Calculated properties

1. CdTe (No. 156): HSE06 calculated largest gap near EF 1.662 eV, calculated electronic gap between occupied and empty levels 1.662 eV [experiment: CdTe (F-43m): band gap = 1.45 eV (298 K)]
2. Ba₂ZnSb₂ (No. 15), gold atom occupying a zinc lattice site (Au_Zn), 1/6 substitution: PBEsol ΔE_sub 0.22 eV
3. Cd₂ZnS₂Se (No. 119), (100) surface plane, slab thickness = 6.1 Å: PBEsol specific surface energy 0.45 J/m^2
4. BaBi₂Cl₈ (No. 12): PET-OMat-S (machine-learned potential) average volume per atom 26.7 Å^3/atom
5. BaPb₃ (No. 166), (0001) surface plane, slab thickness = 5.7 Å: PBE+D3(BJ) (remark: doubtful: it includes the strain energy of another functional's geometry) specific surface energy 0.51 J/m^2
6. TiTaO4 (Cmmm), neutral Ti-on-Ta antisite, 24-atom cell: PBEsol (remark: doubtful) density of states within about 0.4 eV of the Fermi energy 0.431 states/eV per atom, electron spin polarization in an energy window around EF 36.15 %
7. Ta₅WNb₂C₆ (No. 6): PBEsol E_form -0.52 eV atom⁻¹
8. MgPb (No. 12), (100) surface plane, slab thickness = 5.5 Å: LDA (remark: doubtful: it includes the strain energy of another functional's geometry) specific surface energy 0.50 J/m^2
9. TiTaNbC₃ (No. 107), neutral carbon monovacancy (V_C) (next to 1 Nb, 4 Ta and 1 Ti), 30 atoms per supercell: r2SCAN density of states within about 0.4 eV of the Fermi energy 0.304 states/eV per atom
10. ordered CoP₀.₅As₀.₅ (No. 31): SevenNet-l3i5 (machine-learned potential) E_form -0.47 eV atom⁻¹
11. Ag₂ReTcO₈ (No. 82), neutral silver monovacancy (V_Ag) (site 1 of 2), relative to the pure elements, supercell of 24 atoms: RPBE (remark: doubtful: it includes the strain energy of another functional's geometry) formation energy E_f 1.19 eV
12. ZrSn₃S₈ (No. 10), isolated sheet, 2 ML: PBE+D3(BJ) VBM depth below vacuum 6.59 eV
13. wurtzite ZnTe, (101̄0) surface plane, slab thickness = 3.8 Å: RPBE+D3 VBM depth below vacuum 5.31 eV [experiment: ZnTe (cubic): ionisation energy = 5.76 eV (298 K, photoelectric threshold)]
14. LiCu₃ (No. 139), neutral copper monovacancy (V_Cu) (site 2 of 2), 32 atoms per supercell: r2SCAN (remark: doubtful) density of states within about 0.4 eV of the Fermi energy 0.306 states/eV per atom
15. NaCrSe₂ (No. 166), antimony atom occupying a selenium lattice site (Sb_Se), 1/14 substitution: PBEsol net spin magnetisation per cell 20 μB, largest local spin magnetic moment μ_spin 2.782 μB
16. ZrSnS₄ (No. 10): PBE+D3(BJ) lowest Γ-point phonon frequency excluding acoustic modes (imaginary reported as negative) 38.99 cm-1
17. delafossite AgInO₂ (No. 166): PBE+D3(BJ) calculated largest gap near EF 0.362 eV, calculated electronic gap between occupied and empty levels 0.362 eV [experiment: band gap = 1.92 eV (α, delafossite)]
18. HfZrSi₂O₈ (No. 119): PBEsol lattice parameter a 6.597 Å, unit-cell parameter c 5.971 Å
19. C16 Zr₂Rh, (101) surface plane, slab thickness = 10.5 Å: r2SCAN ⟨dNN⟩ 2.682 Å, height difference between the highest and lowest nuclei in the film 9.012 Å, minimum nearest-neighbour distance 2.594 Å
20. rock-salt LaAs (Fm-3m), neutral As vacancy, 54-atom cell: PBEsol mean outward NN displacement Δr around the defect 0.108 Å, maximum change in position of a host atom 0.108 Å
21. KLaTi₂O₆ (No. 38), fluorine atom occupying an oxygen lattice site (F_O) (site 3 of 3), 1/18 substitution: PBE (remark: doubtful) net spin magnetisation per cell 0.128 μB, largest local spin magnetic moment μ_spin 0.028 μB
22. PbHgTe₂ (No. 160), isolated sheet, 2 ML: PW91 mh* (harmonic average over directions) 0.823 m0
23. SnGeSi (No. 12), (001) surface plane, film thickness: 16.0 Å, termination: H: PBEsol γ (relative to bulk and molecular H₂) 0.574 J/m^2
24. BaCaTiNbO₆ (No. 47): PBEsol ρ 5.477 g/cm3, ⟨dNN⟩ 2.144 Å, lattice parameter a 3.978 Å, lattice parameter b 5.608 Å, unit-cell parameter c 5.629 Å, average distance d_avg from Ba to the 12 nearest atoms 2.833 Å